First-principles data

When a neutral iron monovacancy in Ir2FeAl [#225] (under iron-rich conditions) is calculated with DFT-r2SCAN, the defect formation energy is 0.44 eV.
We ran DFT-r2SCAN on a neutral magnesium monovacancy in CaPb2MgO6 [#146] (under magnesium-rich conditions) and found that its defect formation energy is 8.85 eV.
When a neutral S vacancy in Pb6S5 [C2/m] (S-rich) is calculated with r2SCAN+rVV10, the defect formation energy is 2.13 eV.
When a neutral tellurium monovacancy in Ba11Sb4Te5 [#9] (under tellurium-rich conditions) is calculated with r2SCAN+rVV10, the defect formation energy is 4.51 eV.
We ran r2SCAN+rVV10 on a neutral Te vacancy in LiBa4BiTe3 [Pmmn] (Te-rich) and found that its defect formation energy is 4.65 eV.
When a neutral copper monovacancy in Mg2RhCuSb2 [#115] (under copper-rich conditions) is calculated with DFT-r2SCAN, the defect formation energy is 0.38 eV.
We ran DFT-HSE06 on a neutral oxygen monovacancy in AgScSi2O6 [#15] (under oxygen-rich conditions) and found that its defect formation energy is 5.17 eV.
When a neutral oxygen monovacancy in Mg2IrO4 [#74] (under oxygen-rich conditions) is calculated with DFT-r2SCAN, the defect formation energy is 3.86 eV.
When a neutral nitrogen monovacancy in MnScHf3N5 [#156] (under nitrogen-rich conditions) is calculated with DFT-r2SCAN, the defect formation energy is 3.00 eV.
We ran r2SCAN+U on a neutral oxygen monovacancy in K2Ni2Ti2O7 [#162] (under oxygen-rich conditions) and found that its defect formation energy is 6.01 eV.
When a neutral nitrogen monovacancy in YZr5N8 [#82] (under nitrogen-rich conditions) is calculated with DFT-r2SCAN, the defect formation energy is -1.01 eV.
We ran DFT-r2SCAN on a neutral carbon monovacancy in ZrTaC [#216] (under carbon-rich conditions) and found that its defect formation energy is 2.38 eV.
When a neutral oxygen monovacancy in Rb2CoAs2O7 [#113] (under oxygen-rich conditions) is calculated with r2SCAN+U, the defect formation energy is 2.14 eV.
We ran r2SCAN+U on a neutral molybdenum monovacancy in YMoO3 [#62] (under molybdenum-rich conditions) and found that its defect formation energy is 2.73 eV.
We ran DFT-r2SCAN on a neutral oxygen monovacancy in TaNb38O40 [#1] (under oxygen-rich conditions) and found that its defect formation energy is 2.56 eV.
When a neutral oxygen monovacancy in PbAl4O7 [#15] (under oxygen-rich conditions) is calculated with DFT-r2SCAN, the defect formation energy is 6.18 eV.